Calculated properties

Co2Al2Ge [P-3m1]; HISS; computed band gap 0.00 eV
monoclinic ZnN₆ [C2], under biaxial strain of -2.4% in the (001) plane, other dimensions fixed; DSH; computed band gap 6.58 eV
alpha-Li₃BN₂, at 15 gigapascals; DFT (LDA); computed band gap 3.60 eV
trigonal Sn₄TiS₄Se₆ [P3m1]; HSE06+D3(BJ); computed band gap 0.88 eV
tetragonal Ti₂AuNi₃Al₂ [P4̄m2]; DFT (LDA); computed band gap 0.00 eV
trigonal Mo₄CuAl₃ [P3m1], fixed Ti₄CuAl₃ cell; DFT (PBEsol); computed band gap 0.00 eV
L10 IrMn [P4/mmm], uniaxial strain ε = +1.5% along [001]; hybrid DFT (HSE06); computed band gap 0.00 eV
Al2Te3 [Cc], at 2 GPa; hybrid DFT (HSE06); computed band gap 2.05 eV; vs expt.: Al2Te3 (phase not stated) at ambient pressure: band gap 2.5 eV
monoclinic TaMoIr₁₀ [C2/m]; PBEsol+DMFT; computed band gap 0.00 eV
orthorhombic HfPb₂GeO₈ [Cmm2]; vdW-DF-cx; computed band gap 0.31 eV
monoclinic CuScO₂ [C2/m]; hybrid DFT (HSE06); computed band gap 3.63 eV; vs expt.: CuScO2 (phase not stated): band gap 3.5 eV
tetragonal HfAlS [P4/nmm], fixed HfGaS cell; HSEsol+SOC; computed band gap 0.00 eV
orthorhombic AgSn [Amm2]; hybrid DFT (HSE06); computed band gap 0.00 eV
W [Im-3m], +1.5% uniaxial strain along [110]; MS2; computed band gap 0.00 eV; vs expt.: unstrained W (Im-3m): band gap 0 eV (a metal, no gap)
triclinic Na₃InI₂Cl₄ [P1̄], under biaxial strain of +3% in the (001) plane, other dimensions fixed; DFT (PBEsol); computed band gap 1.97 eV
rhombohedral YZrAs₂ [R3̄m], fixed YZrP₂ cell; DFT (LDA); computed band gap 0.00 eV